First-principles data

[r2SCAN+D3(BJ)-ATM] ZnBiBr in Cmcm, #63: formation enthalpy = -0.50 eV per atom
[HSE] W2ZrTiN4 in P3m1, #156 (remark: doubtful: it includes the strain energy of another functional's geometry): formation enthalpy = -0.81 eV per atom
[r²SCAN] CdPbS2 in P4/mmm, #123: formation enthalpy = -0.64 eV per atom
[r2SCAN+SOC] Sb2S2Te in R3m (remark: doubtful: it includes the strain energy of another functional's geometry): formation enthalpy = -0.20 eV per atom
[HSE] Mg2AuGa3 in Pmm2, #25: formation enthalpy = -0.26 eV per atom
[N12] Mg4CuAl in I422, #97: formation enthalpy = -0.02 eV per atom
[r²SCAN] Ni2CuIn3 in P-3m1, #164: formation enthalpy = -0.05 eV per atom
[SCAN+rVV10] HgTl2SnBr4 in C2/m, #12 (remark: doubtful: it includes the strain energy of another functional's geometry): formation enthalpy = -0.87 eV per atom
[r2SCAN+rVV10] TiNiPt3 in Cm, #8: formation enthalpy = -0.60 eV per atom
[RPA@r2SCAN] CN in Pnnm: formation enthalpy = 0.45 eV per atom
[DFT-LDA] HgBe3S2Te2 in P3m1 (remark: doubtful: it relaxed to a cell whose proportions differ from the given one's by over 8%): formation enthalpy = -0.48 eV per atom
[PET-OMat-S (machine-learned potential)] ZnCdGe2As4 in I-4, #82: formation enthalpy = -0.11 eV per atom
[r2SCAN+rVV10] Sn3HgPb2S6 in P-31m: formation enthalpy = -0.44 eV per atom
[r2SCAN-L] inverse Heusler Fe2NiGa: formation enthalpy = -0.20 eV per atom
[RPA@r2SCAN] B2 nickel monoaluminide in Pm-3m, #221: formation enthalpy = -0.59 eV per atom [lab value: formation enthalpy = -120 kJ/mol (B2)]
[GGA-PBEsol] NdNiSi3 in I4mm: formation enthalpy = -0.76 eV per atom
[GAM] Ca2RhCuGa in Imm2, #44: formation enthalpy = -0.23 eV per atom
[r2SCAN+D3(BJ)+SOC] La6ZnGaIn4 in I4/mmm, #139: formation enthalpy = -0.60 eV per atom
[PET-OMat-S (machine-learned potential)] Ag2HgSiS4 in I-42m: formation enthalpy = -0.33 eV per atom
[r²SCAN] CaSb2S3O in Cm, #8: formation enthalpy = -1.10 eV per atom
[OFR2] Sc3Ga in I4/mmm: formation enthalpy = -0.28 eV per atom
[r2SCAN+SOC] SrMgIn4Pd2 in Immm: formation enthalpy = -0.60 eV per atom
[DFT-LDA] Y2Sc2SeS3 in Pm, #6 (remark: doubtful: it includes the strain energy of another functional's geometry): formation enthalpy = -2.06 eV per atom
[MACE-MPA-0 (machine-learned potential)] SO2 in Aea2 (remark: doubtful: it includes the strain energy of another functional's geometry): formation enthalpy = -1.21 eV per atom
[r²SCAN] HfNbC in Pmn21: formation enthalpy = -0.67 eV per atom
[DFT-LDA] Sc3O in R-3c: formation enthalpy = -1.69 eV per atom
[WC] TaMoW6 in P4/mmm, #123 (remark: doubtful: it includes the strain energy of another functional's geometry): formation enthalpy = -0.06 eV per atom
[r²SCAN] Rh2NiAl in P4/mmm, #123: formation enthalpy = -0.55 eV per atom
[r2SCAN+rVV10] Hf3VN4 in Pmm2, #25: formation enthalpy = -1.79 eV per atom
[PET-OMAD-S (machine-learned potential)] Ti3Ir2Si3 in P-62m: formation enthalpy = -0.76 eV per atom
[rev-vdW-DF2] SnTaS3Se in P3m1, #156: formation enthalpy = -0.72 eV per atom
[optB86b-vdW] Mn2FeSi in Pmmm, #47 (remark: doubtful: it includes the strain energy of another functional's geometry): formation enthalpy = -0.30 eV per atom